DFT (LDA) predicts that Co3NiAg4Cu8 (space group P3m1) (remark: doubtful: it includes the strain energy of another functional's geometry) has a mixing energy relative to CoAgCu2 and NiAgCu2 in the P3m1 structure of 8.204 meV/atom.